| crystal | space group | functional | remark | ΔEf [eV atom⁻¹] |
|---|---|---|---|---|
| NiCoRu2 | #10 | PBEsol | - | 0.40 |
| Ga5P4Sb | I-4 | RPBE | doubtful: it includes the strain energy of another functional's geometry | -0.31 |
| Sr3GeSe4 | #221 | PBEsol | - | -1.54 |
| GdBa | #221 | LDA | - | 0.28 |
| LiCs2AsBr6 | #123 | revPBE+D3(BJ) | - | -1.43 |
| TaVO4 | #65 | PBEsol | - | -2.66 |
| NbPb2ScO6 | #38 | LDA | doubtful: it includes the strain energy of another functional's geometry | -2.61 |
| Ti3Sr2BaO9 | #164 | PBE | doubtful: it includes the strain energy of another functional's geometry | -3.14 |
| Cr2OTeI2 | Pmm2 | rev-vdW-DF2 | - | -0.53 |
| ordered Sr0.5Ca0.5F2 | #123 | PBE | - | -3.92 |
| NbTaRuO6 | #12 | PBEsol | - | -2.22 |
| InCuBr2I2 | #10 | MACE-MPA-0+D3(BJ) (machine-learned potential) | - | -0.74 |
| AlTiSc2O6 | #123 | PBE | - | -2.78 |
| Al4LuYC4 | #83 | PET-MAD-S 1.6 (machine-learned potential) | - | 0.08 |
| perovskite caesium cadmium fluoride | - | LDA | - | -2.63 |
| GaIn2NAs2 | #156 | MACE-MPA-0 (machine-learned potential) | - | -0.04 |
| AgCuAs2S2 | Pmn21 | r²SCAN+D4 | - | -0.20 |
| Ni3LaB2 | #191 | r2SCAN | - | -0.32 |
| VPbNAs | #156 | r2SCAN | doubtful: it includes the strain energy of another functional's geometry | -0.27 |
| AuAgCa2P2 | #187 | PET-OMat-S (machine-learned potential) | - | -0.82 |
| PdNiGe2 | Pmn21 | PET-OMat-S (machine-learned potential) | - | -0.33 |
| β-sodium tetrathioantimonate | - | PET-OMat-S (machine-learned potential) | - | -0.77 |
| SnHgSeTe | R3m | PBEsol | - | -0.22 |
| Ni6BSn2 | #189 | RPBE | doubtful: it includes the strain energy of another functional's geometry | -0.10 |